Simulation summary

Ge2SSe, sheet by LDA (remark: doubtful) -> m_e* 0.18 m0
Ga3AlIn2N6 in P31m, -1.5% uniaxial strain along [1-100] by mBJ -> m_e* 0.22 m0
AlB3N4 in Imm2, orthorhombic, at 6 GPa by LDA -> m_e* 1.60 m0
Al3In3PAs5 in Cm, monoclinic, -4.5% uniaxial strain along [001], other dimensions held by PBEsol -> m_e* 0.08 m0